First-principles data

With DFT-r2SCAN, we obtain for MgCdZnO3 (space group P3m1) (+1.5% uniaxial strain along [1-100]) an average Poisson strain of -0.528 %.
Calculations on Cs2NaScH6 (space group Fm-3m) with DFT-PBEsol yield an elastic tensor component C44 of 19.56 GPa, a Poisson's ratio (Voigt–Reuss–Hill average) of 0.214, a polycrystalline longitudinal sound velocity of 3.547 km/s, a polycrystalline transverse sound velocity of 2.140 km/s and an elastic-constant Debye temperature T_D of 271.5 K.
With PBEsol+D3, we obtain for SrPbF4 (space group R-3m) a directional harmonic mean hole mass ⟨1/m_h*⟩⁻¹ of 4.707 mₑ.
Calculations on Pt2PdAl (space group Fmmm) with DFT-HSE06 (remark: doubtful: it includes the strain energy of another functional's geometry) yield a heat of formation of -0.83 eV atom⁻¹.
Calculations on Lu2Si2O7 (space group C2/m) with SCAN+rVV10 yield a heat of formation of -3.57 eV atom⁻¹.
With r2SCAN+D3(BJ), we obtain for SbInSe2Te (space group Cm) a mean atomic volume of 28.3 A^3/atom.
With DFT-PBEsol, we obtain for CdPt3O6 (space group Cmmm) a mean atomic volume of 11.7 A^3/atom.
Calculations on CoRu3 (space group C2/m) with DFT-r2SCAN yield a lowest zone-centre optic mode frequency (negative when imaginary) of 113.3 cm-1.
Calculations on Ag2P2O7 (space group C2/m) with HISS yield a mean atomic volume of 12.7 A^3/atom.
With DFT-PBEsol, we obtain for Sr2SiO4 (space group I4/mmm) a heat of formation of -2.96 eV atom⁻¹. In experiments on Sr2SiO4 (Pnma), the formation enthalpy is -2270.5 kJ/mol (298 K).
With DFT-HSE06, we obtain for BaCaCu4Si4 (space group Cmmm) (in the unit cell of BaCaAu4Si4) (remark: without LO-TO splitting) a top zone-centre optical mode of 304 cm-1.
With N12, we obtain for KNa2AuSe2 (space group Pnnm) a CBM effective mass of 0.64 mₑ.